First-principles data

rev-vdW-DF2 gives the reaction Si3H8* → SiH3SiH2* + SiH3* on Si-terminated HfSi(210) (axes b < c < a) a Si–Si distance at the transition state (breaking bond) of 2.88 Å, a ν_imag of the transition state (magnitude, slab frozen) of 20 cm⁻¹, a q_Bader(ads) at the TS of -1.48 e and a zero-point energy contribution to the forward activation barrier of -0.02 eV.